Computed values

With LAK with a full core hole on r²SCAN geometries, we obtain for the mean spectrum of 8 random O atoms in amorphous In-Ga-Zn-O (In:Ga:Zn = 1:4:1) (defect-free, melt-quenched sample 5, broadened by 1 eV, energy scale aligned to the experimental peak of ZnO) (remark: such values missed their lab check; a learned potential made the glass) a leading-edge position of the O K-edge XAS at σ_abs = 0.25 Mb of 532.34 eV, an E_centroid (O K-edge XAS, 528–548 eV) of 538.56 eV and an energy of the sole O K-edge XANES peak of 535.2 eV.
With LAK with a full core hole on r²SCAN geometries, we obtain for an O atom (neighbours Ga at 1.81 Å (which has 4 O), Zn at 2.01 Å (4 O), In at 2.08 Å (5 O)) in a-InGaZnO4 (low density, 5.24 g/cc) (defect-free, melt-quenched sample 8, broadened by 1 eV, energy scale aligned to the experimental peak of ZnO) (remark: such values missed their lab check; a learned potential made the glass) a leading-edge position of the O K-edge XAS at σ_abs = 0.25 Mb of 531.65 eV, an E_centroid (O K-edge XAS, 528–548 eV) of 538.50 eV, a location of the 1st of 3 maxima in the O K-edge absorption cross-section of 534.2 eV, an energy of the 2nd of 3 peaks in the O K-edge XANES of 538.1 eV and a position of the 3rd of 3 oxygen K-edge X-ray absorption peaks of 542.4 eV.
With r²SCAN with half a core hole, we obtain for an O atom (neighbours Ga at 1.83 Å (which has 4 O), Zn at 1.90 Å (3 O), Zn at 2.01 Å (4 O); 2.82 Å from the defect) at an O vacancy (charge 0; the missing O was bonded to 1 Ga and 3 Zn; nearest metals Zn at 1.5 Å, Ga at 1.7 Å, Zn at 2.0 Å, Zn at 3.1 Å and Zn at 3.2 Å) in amorphous ternary oxide containing gallium and zinc in a mole ratio of 1 to 2 (broadened by 1 eV, energy scale aligned to the experimental peak of ZnO) (remark: such values missed their lab check; a learned potential made the glass) a leading-edge position of the O K-edge XAS at σ_abs = 0.25 Mb of 531.32 eV, an E_centroid (O K-edge XAS, 528–548 eV) of 539.17 eV, a location of the 1st of 5 maxima in the O K-edge absorption cross-section of 535.5 eV, an energy of the 2nd of 5 peaks in the O K-edge XANES of 537.7 eV, a position of the 3rd of 5 oxygen K-edge X-ray absorption peaks of 540.4 eV and a position of the 4th of 5 absorption peaks at the O K edge of 542.9 eV.
With LAK with a full core hole on r²SCAN geometries, we obtain for an O atom (neighbours Ga at 1.87 Å (which has 5 O), Zn at 1.94 Å (4 O), Ga at 2.07 Å (5 O), Zn at 2.21 Å (5 O)) in amorphous Ga-Zn oxide (Ga:Zn = 1:1) (defect-free, quenched sample 8, 1 eV broadening, energy scale calibrated to ZnO's measured peak) (remark: such values missed their lab check; a learned potential made the glass) a leading-edge position of the O K-edge XAS at σ_abs = 0.25 Mb of 532.23 eV, an E_centroid (O K-edge XAS, 528–548 eV) of 539.08 eV, a location of the 1st of 3 maxima in the O K-edge absorption cross-section of 534.3 eV, an energy of the 2nd of 3 peaks in the O K-edge XANES of 538.4 eV and a position of the 3rd of 3 oxygen K-edge X-ray absorption peaks of 542.0 eV.
With r²SCAN with half a core hole, we obtain for an O atom (neighbours Ga at 1.85 Å (which has 4 O), Zn at 1.93 Å (4 O), Zn at 1.96 Å (4 O); 3.1 Å from the defect) at an O vacancy (charge 0; the missing O was bonded to 4 Zn; nearest metals Zn at 1.6 Å, Zn at 1.7 Å, Zn at 1.9 Å, Zn at 2.4 Å and Zn at 3.1 Å) in amorphous ternary oxide containing gallium and zinc in a mole ratio of 1 to 5 (broadened by 1 eV, energy scale aligned to the experimental peak of ZnO) (remark: such values missed their lab check; a learned potential made the glass) a leading-edge position of the O K-edge XAS at σ_abs = 0.25 Mb of 532.11 eV, an E_centroid (O K-edge XAS, 528–548 eV) of 538.84 eV, a location of the 1st of 3 maxima in the O K-edge absorption cross-section of 534.5 eV, an energy of the 2nd of 3 peaks in the O K-edge XANES of 536.8 eV and a position of the 3rd of 3 oxygen K-edge X-ray absorption peaks of 545.3 eV.
Calculations on an O atom (neighbours Zn at 2.07 Å (which has 4 O), In at 2.20 Å (5 O), In at 2.21 Å (6 O), In at 2.27 Å (5 O)) in amorphous In-Zn oxide (In:Zn = 5:1) (defect-free, quenched sample 3, 1 eV broadening, energy scale calibrated to ZnO's measured peak) with r²SCAN with a full core hole (remark: such values missed their lab check; a learned potential made the glass) yield a leading-edge position of the O K-edge XAS at σ_abs = 0.25 Mb of 531.46 eV, an E_centroid (O K-edge XAS, 528–548 eV) of 538.08 eV, a location of the 1st of 3 maxima in the O K-edge absorption cross-section of 532.9 eV, an energy of the 2nd of 3 peaks in the O K-edge XANES of 535.5 eV and a position of the 3rd of 3 oxygen K-edge X-ray absorption peaks of 538.5 eV.
With LAK with a full core hole on r²SCAN geometries, we obtain for an O atom (neighbours Ga at 1.90 Å (which has 4 O), Ga at 1.91 Å (4 O), Ga at 1.92 Å (4 O)) in amorphous ternary oxide containing gallium and zinc in a mole ratio of 2 to 1 (defect-free, melt-quenched sample 7, broadened by 1 eV, energy scale aligned to the experimental peak of ZnO) (remark: such values missed their lab check; a learned potential made the glass) a leading-edge position of the O K-edge XAS at σ_abs = 0.25 Mb of 533.08 eV, an E_centroid (O K-edge XAS, 528–548 eV) of 538.38 eV, a location of the 1st of 2 maxima in the O K-edge absorption cross-section of 534.6 eV and an energy of the 2nd of 2 peaks in the O K-edge XANES of 542.6 eV.
Calculations on an O atom (neighbours Ga at 1.83 Å (which has 4 O), Ga at 1.84 Å (4 O), Ga at 1.95 Å (5 O)) in amorphous ternary oxide containing indium and gallium in a mole ratio of 1 to 5 (defect-free, melt-quenched sample 7, broadened by 1 eV, energy scale aligned to the experimental peak of ZnO) with r²SCAN with a full core hole (remark: such values missed their lab check; a learned potential made the glass) yield a leading-edge position of the O K-edge XAS at σ_abs = 0.25 Mb of 532.89 eV, an E_centroid (O K-edge XAS, 528–548 eV) of 539.20 eV, a location of the 1st of 4 maxima in the O K-edge absorption cross-section of 534.5 eV, an energy of the 2nd of 4 peaks in the O K-edge XANES of 537.7 eV, a position of the 3rd of 4 oxygen K-edge X-ray absorption peaks of 539.7 eV and a position of the 4th of 4 absorption peaks at the O K edge of 544.6 eV.
With r²SCAN with a full core hole, we obtain for an O atom (neighbours Ga at 1.83 Å (which has 4 O), Ga at 1.93 Å (4 O), Ga at 2.13 Å (5 O), Zn at 2.24 Å (4 O)) in amorphous ternary oxide containing gallium and zinc in a mole ratio of 5 to 1 (defect-free, melt-quenched sample 1, broadened by 1 eV, energy scale aligned to the experimental peak of ZnO) (remark: such values missed their lab check; a learned potential made the glass) a leading-edge position of the O K-edge XAS at σ_abs = 0.25 Mb of 532.88 eV, an E_centroid (O K-edge XAS, 528–548 eV) of 538.76 eV, a location of the 1st of 3 maxima in the O K-edge absorption cross-section of 534.7 eV, an energy of the 2nd of 3 peaks in the O K-edge XANES of 538.3 eV and a position of the 3rd of 3 oxygen K-edge X-ray absorption peaks of 544.4 eV.